{"formula": "Mn7FeO10Cl3", "sg": "Fm-3m", "xc": "r2SCAN+U", "net spin moment [μB/atom]": 0.90}
{"formula": "KZnBe2F8", "sg": "R-3", "xc": "r²SCAN", "net spin moment [μB/atom]": 0.08}